First-principles data

compound, functional, remark, low-frequency dielectric constant
IGTO glass (Ga:Sn:In = 59:33:8), DFT-r2SCAN, a learned potential made the glass, 13.553
"germanium-tellurium-sulfur glass (23 at.% Ge, 41 at.% Te and 36 at.% S)", DFT-r2SCAN, a learned potential made the glass, 14.416